Calculated properties

CaO8P2Sn in P-3, no. 147 by r2SCAN => V/N 12.2 Å³ per atom
TiCoP in P21/m by r2SCAN => nearest-neighbour bond length d(Co–P) 2.24 Å, nearest-neighbour bond length d(Ti–P) 2.46 Å
Li4ZnAl3 in P-4m2 by r2SCAN => bare conduction-electron plasma energy E_p 5.47 eV, lowest principal unscreened plasma frequency 5.37 eV, energy of the lowest-lying plasmon 1.42 eV, above-plasmon transparency window width 0.00 eV, percentage of solar radiation absorbed by an opaque slab 42 %, light transmittance τ_v of a 10 nm layer 17 %
Sb2O5 in C2/c by r2SCAN shifted to the HSE06 gap => calculated energy difference ΔE (absorption onset minus band gap) 0.22 eV, photon energy at which the direct absorption coefficient reaches 10 μm⁻¹ 4.07 eV, direct optical absorption coefficient α at λ = 589 nm 0.00 per μm, theoretical maximum power conversion efficiency of a 0.5 μm thick solar cell from direct absorption 11.0 %
Al2Ni3Sc in P6/mmm, no. 191 by r2SCAN => nearest-neighbour bond length d(Ni–Al) 2.38 Å, nearest-neighbour bond length d(Sc–Al) 2.90 Å
CsCaCuH4 in P21/m by r2SCAN => elastic constant C44 11.0 GPa, elastic constant C55 7.3 GPa, elastic constant C66 17.2 GPa, elastic constant C15 -3.8 GPa, elastic constant C25 2.1 GPa, elastic constant C35 -6.1 GPa
CuMgNi4 in F-43m, no. 216 by r2SCAN + SOC => spin contribution to the magnetization 0.24 T
O6Sb2TiZn in P1, no. 1 by r2SCAN => energy separation between the two highest valence bands 0.20 eV
B4Hf2Mn5 in Fmmm, no. 69 by r2SCAN => d(log moment)/d(log volume) 2.28, bulk modulus −V(∂P/∂V) 175 GPa
F3InZn in Cmcm, no. 63 by r2SCAN+rVV10 => Bader volume averaged over Zn sites 8.5 Å^3, Bader volume averaged over In sites 23.7 Å^3, Bader volume averaged over F sites 13.4 Å^3
AlBiO3 in R-3c, no. 167 by HSE06 => calculated E_g^dir 3.69 eV, calculated fundamental gap including spin–orbit effects 3.04 eV, calculated smallest direct gap including spin–orbit coupling (SOC) 3.14 eV
SrCr2PaO8 in I-4m2 by r2SCAN+U => local magnetic moment on Pa 0.05 μB
Pd2SbSn4 in R-3m, no. 166 by r2SCAN => width of the hyperbolic region 0.00 eV, mean imaginary part of the interband dielectric function from 800 to 2500 nm 49
Bi2F4O in C2/c, no. 15 by r2SCAN + SOC => VB spin splitting 0.00 meV, spin-splitting parameter α of the valence band 0.00 eV Å, conduction band spin-splitting energy 0.00 meV, k-linear conduction-band spin-splitting coefficient 0.00 eV Å
Th(SO4)2·9H2O in P21/m, no. 11 by r2SCAN + SOC => VB spin splitting 0.00 meV, spin-splitting parameter α of the valence band 0.00 eV Å, conduction band spin-splitting energy 0.00 meV, k-linear conduction-band spin-splitting coefficient 0.00 eV Å
Fe5Al in C2/m by r2SCAN => magnetic moment per atom 2.10 Bohr magnetons per atom
GdInIr in P-62m, no. 189 by r2SCAN => Drude plasma frequency 2.47 eV, rms electron group velocity at E_F 2.87 ×10⁵ m/s, product of resistivity and mean free path 25.6 ×10⁻¹⁶ Ω m², smallest intraband plasma frequency 2.05 eV, plasma frequency along the direction where it is highest 3.16 eV, ρ_0λ along the best axis 16.5 ×10⁻¹⁶ Ω m²
CsNaSe in P4/nmm, no. 129 by r2SCAN+rVV10 shifted to the HSE06 gap => ordinary refractive index at 589 nm 2.08, refractive index n in the crystallographic c direction at λ = 589 nm 2.09
AgGaSe3Zn in Cm, no. 8 by r2SCAN+rVV10 => shear elastic modulus 21.1 GPa, Young's modulus 57.0 GPa, Poisson's ratio (μ) 0.35, mass density 5.58 g cm⁻³, bulk modulus −V(∂P/∂V) 62.5 GPa, elastic anisotropy (universal index) 0.98
Ni2RhCu in P4/mmm by r2SCAN => R at λ = 450 nm 67 %, R at λ = 550 nm 71 %, R at λ = 633 nm 73 %, R at λ = 650 nm 74 %
AgAlMgPd in F-43m, no. 216 by r2SCAN => shear elastic modulus 44.1 GPa, Young's modulus 117 GPa, Poisson's ratio (μ) 0.33, mass density 7.00 g cm⁻³, bulk modulus −V(∂P/∂V) 114 GPa, elastic anisotropy (universal index) 1.5
Ag3Ca2F7 in Cmc21, no. 36 by HSE06 => calculated E_g^dir 3.38 eV, calculated fundamental gap including spin–orbit effects 3.23 eV
Ti2Pd2Au3 in C2/m by r2SCAN => Bader volume averaged over Ti sites 9.8 Å^3, Bader volume averaged over Pd sites 16.6 Å^3, Bader volume averaged over Au sites 19.7 Å^3
Ba2Ga7Zn in P-4m2, no. 115 by r2SCAN => enthalpy of formation -0.48 eV per atom